First-principles data

Formula; Space group; Case; Theory; Remark; Result
Ga4Al4P3As5; Pm, no. 6; +0.8% uniaxial strain parallel to [010]; GFN1-xTB (tight binding); -; "elastic strain energy 0.403 meV per atom; stress along the uniaxial loading direction (positive for tension) 0.716 GPa"
Sn2HgSeTe2; P-3m1; -1% biaxial strain in the (0001) plane; PBE; doubtful; elastic strain energy 1.319 meV per atom
Ba2SrTi3O9; Cmmm, no. 65; +1.6% strain along [100], no Poisson relaxation; SevenNet-l3i5 (machine-learned potential); -; "elastic strain energy 2.986 meV per atom; stress along the uniaxial loading direction (positive for tension) 4.587 GPa"
SnSi2; I-4m2; +1.6% biaxial strain in the (110) plane, other dimensions held; PET-MAD-S 1.6 (machine-learned potential); -; "elastic strain energy 5.750 meV per atom; half-trace of the in-plane stress tensor (compression negative) 2.265 GPa"
Si6GeSn5; P3m1, no. 156; -2% equibiaxial strain in (0001); GFN1-xTB (tight binding); -; "elastic strain energy 6.891 meV per atom; half-trace of the in-plane stress tensor (compression negative) -2.133 GPa"
Ba2ScNbO6; P4/mmm, no. 123; +3% strain along [110], no Poisson relaxation; PET-OMat-S (machine-learned potential); -; "elastic strain energy 10.32 meV per atom; stress along the uniaxial loading direction (positive for tension) 7.375 GPa"
LaLuO3; P3m1; -2.4% biaxial strain in the (0001) plane, other dimensions held; SevenNet-0 (machine-learned potential); -; "elastic strain energy 18.75 meV per atom; half-trace of the in-plane stress tensor (compression negative) -8.945 GPa"
pyrite-type MgTe2; Pa-3; -1.5% biaxial strain in the (111) plane; LDA; -; "elastic strain energy 3.497 meV per atom; half-trace of the in-plane stress tensor (compression negative) -1.379 GPa"
Ba3ZrTi2O9; Amm2, no. 38; (001) plane strained biaxially by +2%, remaining dimensions unchanged; r²SCAN; -; "elastic strain energy 11.98 meV per atom; half-trace of the in-plane stress tensor (compression negative) 6.729 GPa"
In2GaAl2P5; Cm, no. 8; -2% equibiaxial strain in (010); GFN1-xTB (tight binding); -; "elastic strain energy 7.657 meV per atom; half-trace of the in-plane stress tensor (compression negative) -2.647 GPa"
Ni2GeSi; P21/m, no. 11; +1.2% equibiaxial strain in (001); MACE-MPA-0 (machine-learned potential); -; "elastic strain energy 2.363 meV per atom; half-trace of the in-plane stress tensor (compression negative) 2.407 GPa"
diamond (carbon); -; +2% equibiaxial strain in (110); AIREBO (force field); -; "elastic strain energy 17.95 meV per atom; half-trace of the in-plane stress tensor (compression negative) 24.21 GPa"
HfTiN2; P4/mmm, no. 123; +0.8% uniaxial strain parallel to [110]; PET-OMat-S (machine-learned potential); -; "elastic strain energy 0.943 meV per atom; stress along the uniaxial loading direction (positive for tension) 3.498 GPa"
Ta3VO10; Pm, no. 6; +0.8% equibiaxial strain in (001); PBE; -; "elastic strain energy 1.113 meV per atom; half-trace of the in-plane stress tensor (compression negative) 1.828 GPa"
RuCo2NiSi8; Cm, no. 8; shear strain of +6.75% between the [001] and [010] directions; r²SCAN; doubtful; elastic strain energy 12.66 meV per atom
HfTiSn3S5Se5; P3m1, no. 156; -1.5% equibiaxial strain in (0001); PBE0; doubtful: it includes the strain energy of another functional's geometry; elastic strain energy 9.819 meV per atom
cubic barium titanate; -; shear strain of +3.6% between the [110] and [001] directions; CHGNet 0.3.0 (machine-learned potential); -; "elastic strain energy 4.977 meV per atom; shear component of the stress tensor 3.400 GPa"
Hg7SeSTe5; Cm; +1.5% biaxial strain in the (001) plane, other dimensions held; PET-OMAD-S (machine-learned potential); -; "elastic strain energy 4.275 meV per atom; half-trace of the in-plane stress tensor (compression negative) 1.359 GPa"
Al2NP; R3m, no. 160; +2% strain along [1-100], no Poisson relaxation; PBEsol; -; "elastic strain energy 2.883 meV per atom; stress along the uniaxial loading direction (positive for tension) 3.383 GPa"
CsRbCl8; Pc, no. 7; -1.5% equibiaxial strain in (100); PBE; -; "elastic strain energy 0.679 meV per atom; half-trace of the in-plane stress tensor (compression negative) -0.098 GPa"
Co4NiSi10; I4/m; -2.25% biaxial strain in the (001) plane; GFN1-xTB (tight binding); -; "elastic strain energy 6.387 meV per atom; half-trace of the in-plane stress tensor (compression negative) -3.160 GPa"
CaTaFe4; F-43m, no. 216; (001) plane strained biaxially by +3%, remaining dimensions unchanged; PBEsol; doubtful; elastic strain energy 22.66 meV per atom
Hf2Au; I4/mmm; +4.5% biaxial strain in the (001) plane, other dimensions held; PBE; doubtful; elastic strain energy 68.12 meV per atom
Hg2Zn2S3Te; P3m1, no. 156; shear strain of +6.75% between the [1-100] and [0001] directions; PBE; -; "elastic strain energy 5.319 meV per atom; shear component of the stress tensor 1.036 GPa"